Computed values

1. gas-phase reaction CH3CH2NHCH3 → CH3NH2 + C2H4: ωB97M-V//PBE0-D3(BJ) (remark: this method missed its lab check on main-group barriers) activation enthalpy at 298 K (one step) 273.5 kJ/mol
2. gas-phase reaction MoOF4 + cyclo[NHSiH2NHSiH2] → Mo(cyclo[NSiH2NHSiH2])(OH)F4, second reactant: a molecular model of a silazane ring of two Si; surface modeled: silicon nitride: PBE0-D3(BJ)//ωB97X-D3(BJ) (remark: not checked against measurements; a structure keeps a stray imaginary mode) activation enthalpy at 298 K (from separated reactants, singlet path) 125.2 kJ/mol
3. vapor-phase abstraction reaction of SiH(CH3)3 with hydrogen atoms producing SiH(CH2)(CH3)2 and H2: PBE0-D3(BJ)//ωB97X-D3(BJ) (remark: the same calculation in ωB97M-V missed its lab check on activation energies) activation enthalpy at 298 K (from separated reactants, doublet path) 24.5 kJ/mol
4. the gas-phase reaction In(OEt)3 → InH(OEt)2 + MeCHO: ωB97M(2)//PBE0-D3(BJ) (remark: not checked against measurements) activation enthalpy at 298 K (one step) 129.8 kJ/mol
5. gas-phase reaction SnH3(NHtBu) → SnH2 + tBuNH2: r2SCAN-D4//PBE0-D3(BJ) (remark: not checked against measurements) activation enthalpy at 298 K (one step) 172.7 kJ/mol
6. silyl-transfer reaction SiH2Cl2 + SiHCl3 → SiH2ClSiCl3 + HCl in the gas phase: r2SCAN-D4//ωB97X-D3(BJ) (remark: not checked against measurements) activation enthalpy at 298 K (from separated reactants, singlet path) 232.9 kJ/mol
7. gas-phase reaction Nb(OtBu)5 + H2O → Nb(OH)(OtBu)4 + tBuOH: PBE0-D3(BJ) (remark: not checked against measurements; the saddle lies below the separated products; the reactants first form a complex; the barrier from the reactants' complex may be much higher) activation enthalpy at 298 K (one step, from separated reactants) -20.3 kJ/mol, activation entropy at 298 K and 1 bar (one step, from separated reactants) -175 J/(mol K)
8. gas-phase reaction Sn(OtBu)4 → Sn(OH)(OtBu)3 + Me2C=CH2: PBE0-D3(BJ) (remark: not checked against measurements) activation enthalpy at 298 K (one step) 226.7 kJ/mol, activation entropy at 298 K and 1 bar (one step) 25 J/(mol K)
9. the gas-phase reaction SiH3OCH(CH2N(CH3)2)(CH3) → Hdmap + SiH2, Hdmap: 1-dimethylamino-2-propanol: RPBE//PBE0-D3(BJ) (remark: the same calculation in ωB97M-V missed its lab check on main-group barriers; the saddle lies below the separated products) activation enthalpy at 298 K (one step) 237.5 kJ/mol
10. gas-phase reaction RuCp2 + H2O → RuCp(OH) + CpH: PBE0-D3(BJ) (remark: not checked against measurements; the saddle lies below the separated products; the barrier from the reactants' complex may be much higher) activation enthalpy at 298 K (one step, from separated reactants) 206.7 kJ/mol, activation entropy at 298 K and 1 bar (one step, from separated reactants) -122 J/(mol K)
11. gas-phase reaction HfI4 + SiH(OSiH3)3 → HfHI3 + SiI(OSiH3)3, second reactant: a molecular model of a hydride; surface modeled: silica: PBE0-D3(BJ)//ωB97X-D3(BJ) (remark: not checked against measurements; the saddle lies below the separated products; another of the model's groups binds in the highest saddle, which may lie too low) activation enthalpy at 298 K (from separated reactants, singlet path) 46.2 kJ/mol
12. gas-phase reaction W(NEt2)5 → W(NHEt)(NEt2)4 + C2H4: r2SCAN-D4//PBE0-D3(BJ) (remark: not checked against measurements) activation enthalpy at 298 K (one step) 257.4 kJ/mol